First-principles data

* S-site-doped 2H-WS2 (P63/mmc) with an atomic ratio N/(S + N) of 1.56% (5.7×10²⁰ cm⁻³), bulk layered crystal, periodic array of neutral dopants, at the undoped r2SCAN+rVV10 lattice, no spin-orbit coupling: r2SCAN on r2SCAN+rVV10 geometries (remark: not checked against measurements) shift on doping of the lowest level into which the valence band edge splits -0.695 eV, spectral weight of the lowest level into which the valence band edge splits 12 %, shift on doping of the second-lowest level into which the valence band edge splits 0.137 eV, spectral weight of the second-lowest level into which the valence band edge splits 86 %
* silicon (space group Fd-3m) substitutionally doped with indium to 7.7×10²⁰ atoms/cm³ (1.56 atomic percent), periodic array of neutral dopants, at the undoped r2SCAN lattice, no spin-orbit coupling: TASK on r2SCAN geometries (remark: not checked against measurements) shift on doping of the lowest level into which the valence band edge splits -0.748 eV, spectral weight of the lowest level into which the valence band edge splits 13 %, shift on doping of the second-lowest level into which the valence band edge splits 0.210 eV, spectral weight of the second-lowest level into which the valence band edge splits 85 %
* 3C-SiC (F-43m) at a substitutional Bi doping level of 7.6×10²⁰/cm³ (1.56% of C sites), periodic array of neutral dopants, at the undoped r2SCAN lattice, no spin-orbit coupling: HSE06 on r2SCAN geometries (remark: not checked against measurements; the valence band edge is ill-defined) shift on doping of the lowest level into which the valence band edge splits -0.161 eV, spectral weight of the lowest level into which the valence band edge splits 72 %, shift on doping of the second-lowest level into which the valence band edge splits 0.590 eV, spectral weight of the second-lowest level into which the valence band edge splits 24 %
* boron-doped 4H-SiC (P6_3mc) containing 3.0×10²¹ cm⁻³ of substitutional B_C (6.25% of that sublattice), periodic array of neutral dopants, site beside 4 Si (quasi-cubic), at the undoped r2SCAN lattice, site symmetry 3m, no spin-orbit coupling: HSE06 on r2SCAN geometries (remark: not checked against measurements; another form is close in energy, and other methods may prefer it; its carriers are neither clearly free nor bound; the valence band edge is ill-defined) shift on doping of the lowest level into which the valence band edge splits (minority spin) -0.203 eV, spectral weight of the lowest level into which the valence band edge splits (minority spin) 56 %, shift on doping of the second-lowest level into which the valence band edge splits (minority spin) 1.334 eV, spectral weight of the second-lowest level into which the valence band edge splits (minority spin) 38 %
* Ce-substituted β-Ga2O3 (C2/m, Ce on Ga sites, Ce/(Ce+Ga) = 8.33 at.%, 3.2×10²¹ cm⁻³), periodic array of neutral dopants, site beside 6 O, at the undoped r2SCAN lattice, no spin-orbit coupling: LAK on r2SCAN geometries (remark: not checked against measurements; dopant states pin the Fermi level, so the carrier count is an estimate; the valence band edge is ill-defined) shift on doping of the lowest level into which the valence band edge splits (minority spin) -0.089 eV, spectral weight of the lowest level into which the valence band edge splits (minority spin) 51 %, shift on doping of the second-lowest level into which the valence band edge splits (minority spin) -0.045 eV, spectral weight of the second-lowest level into which the valence band edge splits (minority spin) 27 %
* GaN (P63mc) at a doping level of 1.2×10²¹ cm⁻³ (2.78% substitution of N by Si), periodic array of neutral dopants, at the undoped r2SCAN lattice, no spin-orbit coupling: TASK on r2SCAN geometries (remark: not checked against measurements; the valence band edge is ill-defined) shift on doping of the lowest level into which the valence band edge splits (majority spin) -0.141 eV, spectral weight of the lowest level into which the valence band edge splits (majority spin) 73 %, shift on doping of the second-lowest level into which the valence band edge splits (majority spin) 1.010 eV, spectral weight of the second-lowest level into which the valence band edge splits (majority spin) 20 %
* ZnO (P63mc) at a doping level of 2.6×10²¹ cm⁻³ (6.25% substitution of Zn by Mo), periodic array of neutral dopants, at the undoped r2SCAN lattice, no spin-orbit coupling: TASK on r2SCAN geometries (remark: not checked against measurements; dopant states pin the Fermi level, so the carrier count is an estimate) shift on doping of the lowest level into which the valence band edge splits (majority spin) -0.074 eV, spectral weight of the lowest level into which the valence band edge splits (majority spin) 74 %, shift on doping of the second-lowest level into which the valence band edge splits (majority spin) 3.462 eV, spectral weight of the second-lowest level into which the valence band edge splits (majority spin) 8 %
* tin-doped 4H-SiC (P6_3mc) containing 1.0×10²¹ cm⁻³ of substitutional Sn_C (2.08% of that sublattice), periodic array of neutral dopants, site beside 4 Si (hexagonal), at the undoped r2SCAN lattice, site symmetry 3m, no spin-orbit coupling: HSE06 on r2SCAN geometries (remark: not checked against measurements; another form is close in energy, and other methods may prefer it; the valence band edge is ill-defined) shift on doping of the lowest level into which the valence band edge splits -0.238 eV, spectral weight of the lowest level into which the valence band edge splits 69 %, shift on doping of the second-lowest level into which the valence band edge splits 0.815 eV, spectral weight of the second-lowest level into which the valence band edge splits 26 %
* In2O3 (space group Ia-3) with 4.17% of the O atoms replaced by F (1.9×10²¹ cm⁻³), periodic array of neutral dopants, at the undoped r2SCAN lattice, no spin-orbit coupling: HSE06 on r2SCAN geometries (remark: not checked against measurements) shift on doping of the lowest level into which the valence band edge splits -0.099 eV, spectral weight of the lowest level into which the valence band edge splits 35 %, shift on doping of the second-lowest level into which the valence band edge splits -0.020 eV, spectral weight of the second-lowest level into which the valence band edge splits 60 %
* zinc-blende SiC (3C, F-43m) with 3.12% Al substitution on the C sublattice (1.5×10²¹ dopants/cm³), periodic array of neutral dopants, at the undoped r2SCAN lattice, no spin-orbit coupling: r²SCAN (remark: not checked against measurements; the valence band edge is ill-defined) shift on doping of the lowest level into which the valence band edge splits (majority spin) -0.295 eV, spectral weight of the lowest level into which the valence band edge splits (majority spin) 74 %, shift on doping of the second-lowest level into which the valence band edge splits (majority spin) 1.183 eV, spectral weight of the second-lowest level into which the valence band edge splits (majority spin) 22 %
* zinc-blende SiC (3C, F-43m) with 6.25% As substitution on the C sublattice (3.0×10²¹ dopants/cm³), periodic array of neutral dopants, at the undoped r2SCAN lattice, no spin-orbit coupling: LAK on r2SCAN geometries (remark: not checked against measurements) shift on doping of the lowest level into which the valence band edge splits -0.951 eV, spectral weight of the lowest level into which the valence band edge splits 13 %, shift on doping of the second-lowest level into which the valence band edge splits 0.153 eV, spectral weight of the second-lowest level into which the valence band edge splits 84 %
* germanium (space group Fd-3m) substitutionally doped with thallium to 6.8×10²⁰ atoms/cm³ (1.56 atomic percent), periodic array of neutral dopants, at the undoped r2SCAN lattice, no spin-orbit coupling, conduction band edge taken at L: TASK on r2SCAN geometries (remark: not checked against measurements) shift on doping of the lowest level into which the valence band edge splits -0.952 eV, spectral weight of the lowest level into which the valence band edge splits 8 %, shift on doping of the second-lowest level into which the valence band edge splits 0.177 eV, spectral weight of the second-lowest level into which the valence band edge splits 91 %
* Ge-doped InGaZnO4 (R3m, 11.1% of Zn sites substituted, 1.4×10²¹ cm⁻³), crystal with Ga and Zn in separate layers, periodic array of neutral dopants, at the undoped r2SCAN lattice, no spin-orbit coupling: HSE06 on r2SCAN geometries (remark: not checked against measurements) shift on doping of the lowest level into which the valence band edge splits -0.602 eV, spectral weight of the lowest level into which the valence band edge splits 9 %, shift on doping of the second-lowest level into which the valence band edge splits -0.156 eV, spectral weight of the second-lowest level into which the valence band edge splits 64 %
* 1.5×10²¹ cm⁻³ In-doped Si3Ge (P-4m2 host, Ge-site dopant fraction 12.5%), ordered alloy, periodic array of neutral dopants, at the undoped r2SCAN lattice, no spin-orbit coupling: r²SCAN (remark: not checked against measurements) shift on doping of the lowest level into which the valence band edge splits -0.850 eV, spectral weight of the lowest level into which the valence band edge splits 12 %, shift on doping of the second-lowest level into which the valence band edge splits 0.288 eV, spectral weight of the second-lowest level into which the valence band edge splits 85 %
* 2H-MoS2 (P63/mmc) with 12.5% of the Mo atoms replaced by Nb (2.3×10²¹ cm⁻³), bulk layered crystal, periodic array of neutral dopants, at the undoped r2SCAN+rVV10 lattice, no spin-orbit coupling: TASK on r2SCAN+rVV10 geometries (remark: not checked against measurements) shift on doping of the lowest level into which the valence band edge splits -0.847 eV, spectral weight of the lowest level into which the valence band edge splits 7 %, shift on doping of the second-lowest level into which the valence band edge splits 0.250 eV, spectral weight of the second-lowest level into which the valence band edge splits 91 %
* In2O3 (space group Ia-3) with 6.25% of the In atoms replaced by W (1.9×10²¹ cm⁻³), periodic array of neutral dopants, site beside 6 O, at the undoped r2SCAN lattice, site symmetry 2, no spin-orbit coupling: LAK on r2SCAN geometries (remark: not checked against measurements; another form is close in energy, and other methods may prefer it) shift on doping of the lowest level into which the valence band edge splits (majority spin) -0.177 eV, spectral weight of the lowest level into which the valence band edge splits (majority spin) 41 %, shift on doping of the second-lowest level into which the valence band edge splits (majority spin) -0.085 eV, spectral weight of the second-lowest level into which the valence band edge splits (majority spin) 44 %
* silicon (space group Fd-3m) substitutionally doped with gallium to 9.2×10²⁰ atoms/cm³ (1.85 atomic percent), periodic array of neutral dopants, at the undoped r2SCAN lattice, no spin-orbit coupling: HSE06 on r2SCAN geometries (remark: not checked against measurements) shift on doping of the lowest level into which the valence band edge splits -0.606 eV, spectral weight of the lowest level into which the valence band edge splits 10 %, shift on doping of the second-lowest level into which the valence band edge splits 0.212 eV, spectral weight of the second-lowest level into which the valence band edge splits 89 %
* sulfur-doped SnO2 (space group P42/mnm) with 3.12% of the oxygen substituted (1.7×10²¹ dopant atoms/cm³), periodic array of neutral dopants, at the undoped r2SCAN lattice, site symmetry m, no spin-orbit coupling: TASK on r2SCAN geometries (remark: not checked against measurements; another form is close in energy, and other methods may prefer it; the valence band edge is ill-defined) shift on doping of the lowest level into which the valence band edge splits -0.172 eV, spectral weight of the lowest level into which the valence band edge splits 68 %, shift on doping of the second-lowest level into which the valence band edge splits 0.440 eV, spectral weight of the second-lowest level into which the valence band edge splits 22 %
* Sr-doped InGaZnO4 (R3m, 25% of Zn sites substituted, 3.1×10²¹ cm⁻³), crystal with Ga and Zn in separate layers, periodic array of neutral dopants, at the undoped r2SCAN lattice, no spin-orbit coupling: HSE06 on r2SCAN geometries (remark: not checked against measurements) shift on doping of the lowest level into which the valence band edge splits -0.455 eV, spectral weight of the lowest level into which the valence band edge splits 8 %, shift on doping of the second-lowest level into which the valence band edge splits -0.235 eV, spectral weight of the second-lowest level into which the valence band edge splits 65 %
* GaAs (F-43m) with Ge on 3.7% of the As sites (8.1×10²⁰ cm⁻³), periodic array of neutral dopants, at the undoped r2SCAN lattice, no spin-orbit coupling: LAK on r2SCAN geometries (remark: not checked against measurements) shift on doping of the lowest level into which the valence band edge splits -0.526 eV, spectral weight of the lowest level into which the valence band edge splits 10 %, shift on doping of the second-lowest level into which the valence band edge splits 0.172 eV, spectral weight of the second-lowest level into which the valence band edge splits 89 %
* phosphorus-doped 4H-SiC (P6_3mc) containing 3.0×10²¹ cm⁻³ of substitutional P_C (6.25% of that sublattice), periodic array of neutral dopants, site beside 4 Si (hexagonal), at the undoped r2SCAN lattice, site symmetry 3m, no spin-orbit coupling: r²SCAN (remark: not checked against measurements; another form is close in energy, and other methods may prefer it; its carriers are neither clearly free nor bound) shift on doping of the lowest level into which the valence band edge splits -0.421 eV, spectral weight of the lowest level into which the valence band edge splits 31 %, shift on doping of the second-lowest level into which the valence band edge splits 0.325 eV, spectral weight of the second-lowest level into which the valence band edge splits 63 %
* crystalline InAs (F-43m) containing 6.25 Bi_As impurities per hundred As sites (1.1×10²¹ cm⁻³), periodic array of neutral dopants, at the undoped r2SCAN+rVV10 lattice, no spin-orbit coupling: LAK on r2SCAN geometries (remark: not checked against measurements) shift on doping of the lowest level into which the valence band edge splits -0.719 eV, spectral weight of the lowest level into which the valence band edge splits 7 %, shift on doping of the second-lowest level into which the valence band edge splits 0.138 eV, spectral weight of the second-lowest level into which the valence band edge splits 91 %
* zinc-blende SiC (3C, F-43m) with 3.12% Sb substitution on the C sublattice (1.5×10²¹ dopants/cm³), periodic array of neutral dopants, at the undoped r2SCAN lattice, no spin-orbit coupling: LAK on r2SCAN geometries (remark: not checked against measurements) shift on doping of the lowest level into which the valence band edge splits -0.469 eV, spectral weight of the lowest level into which the valence band edge splits 44 %, shift on doping of the second-lowest level into which the valence band edge splits 0.440 eV, spectral weight of the second-lowest level into which the valence band edge splits 52 %
* SiGe (F-43m) with Tl on 3.12% of the Si sites (7.3×10²⁰ cm⁻³), ordered alloy, periodic array of neutral dopants, at the undoped r2SCAN lattice, no spin-orbit coupling: r²SCAN (remark: not checked against measurements) shift on doping of the lowest level into which the valence band edge splits -0.710 eV, spectral weight of the lowest level into which the valence band edge splits 14 %, shift on doping of the second-lowest level into which the valence band edge splits 0.205 eV, spectral weight of the second-lowest level into which the valence band edge splits 84 %
* Se-site-doped 2H-MoSe2 (P63/mmc) with an atomic ratio N/(Se + N) of 2.08% (6.7×10²⁰ cm⁻³), bulk layered crystal, periodic array of neutral dopants, at the undoped r2SCAN+rVV10 lattice, no spin-orbit coupling: LAK on r2SCAN+rVV10 geometries (remark: not checked against measurements; its carriers are neither clearly free nor bound; the valence band edge is ill-defined) shift on doping of the lowest level into which the valence band edge splits (minority spin) -0.389 eV, spectral weight of the lowest level into which the valence band edge splits (minority spin) 32 %, shift on doping of the second-lowest level into which the valence band edge splits (minority spin) 0.278 eV, spectral weight of the second-lowest level into which the valence band edge splits (minority spin) 63 %
* gallium-doped 4H-SiC (P6_3mc) containing 1.3×10²¹ cm⁻³ of substitutional Ga_Si (2.78% of that sublattice), periodic array of neutral dopants, site beside 4 C (hexagonal), at the undoped r2SCAN lattice, site symmetry 3m, no spin-orbit coupling: r²SCAN (remark: not checked against measurements; another form is close in energy, and other methods may prefer it) shift on doping of the lowest level into which the valence band edge splits -0.360 eV, spectral weight of the lowest level into which the valence band edge splits 18 %, shift on doping of the second-lowest level into which the valence band edge splits 0.158 eV, spectral weight of the second-lowest level into which the valence band edge splits 80 %
* 3C-SiC (F-43m) at a substitutional Ge doping level of 7.6×10²⁰/cm³ (1.56% of C sites), periodic array of neutral dopants, at the undoped r2SCAN lattice, no spin-orbit coupling: HSE06 on r2SCAN geometries (remark: not checked against measurements; the valence band edge is ill-defined) shift on doping of the lowest level into which the valence band edge splits -0.169 eV, spectral weight of the lowest level into which the valence band edge splits 68 %, shift on doping of the second-lowest level into which the valence band edge splits 0.512 eV, spectral weight of the second-lowest level into which the valence band edge splits 30 %
* zinc-blende SiC (3C, F-43m) with 3.7% Al substitution on the C sublattice (1.8×10²¹ dopants/cm³), periodic array of neutral dopants, at the undoped r2SCAN lattice, no spin-orbit coupling: HSE06 on r2SCAN geometries (remark: not checked against measurements; the valence band edge is ill-defined) shift on doping of the lowest level into which the valence band edge splits (majority spin) -0.263 eV, spectral weight of the lowest level into which the valence band edge splits (majority spin) 76 %, shift on doping of the second-lowest level into which the valence band edge splits (majority spin) 1.597 eV, spectral weight of the second-lowest level into which the valence band edge splits (majority spin) 17 %
* La-substituted β-Ga2O3 (C2/m, La on Ga sites, La/(La+Ga) = 8.33 at.%, 3.2×10²¹ cm⁻³), periodic array of neutral dopants, site beside 6 O, at the undoped r2SCAN lattice, no spin-orbit coupling: r²SCAN (remark: not checked against measurements) shift on doping of the lowest level into which the valence band edge splits -0.067 eV, spectral weight of the lowest level into which the valence band edge splits 68 %, shift on doping of the second-lowest level into which the valence band edge splits 0.024 eV, spectral weight of the second-lowest level into which the valence band edge splits 7 %
* silicon (space group Fd-3m) substitutionally doped with aluminum to 9.2×10²⁰ atoms/cm³ (1.85 atomic percent), periodic array of neutral dopants, at the undoped r2SCAN lattice, no spin-orbit coupling: TASK on r2SCAN geometries (remark: not checked against measurements) shift on doping of the lowest level into which the valence band edge splits -0.678 eV, spectral weight of the lowest level into which the valence band edge splits 9 %, shift on doping of the second-lowest level into which the valence band edge splits 0.176 eV, spectral weight of the second-lowest level into which the valence band edge splits 90 %
* ZnO (P63mc) at a doping level of 2.6×10²¹ cm⁻³ (6.25% substitution of Zn by Y), periodic array of neutral dopants, at the undoped r2SCAN lattice, no spin-orbit coupling: HSE06 on r2SCAN geometries (remark: not checked against measurements) shift on doping of the lowest level into which the valence band edge splits -0.611 eV, spectral weight of the lowest level into which the valence band edge splits 7 %, shift on doping of the second-lowest level into which the valence band edge splits -0.019 eV, spectral weight of the second-lowest level into which the valence band edge splits 77 %
* 4H-SiC (P63mc) with In on 2.78% of the C sites (1.3×10²¹ cm⁻³), periodic array of neutral dopants, site beside 4 Si (hexagonal), at the undoped r2SCAN lattice, site symmetry 3m, no spin-orbit coupling: HSE06 on r2SCAN geometries (remark: not checked against measurements; another form is close in energy, and other methods may prefer it) shift on doping of the lowest level into which the valence band edge splits (majority spin) -0.192 eV, spectral weight of the lowest level into which the valence band edge splits (majority spin) 80 %, shift on doping of the second-lowest level into which the valence band edge splits (majority spin) 1.903 eV, spectral weight of the second-lowest level into which the valence band edge splits (majority spin) 11 %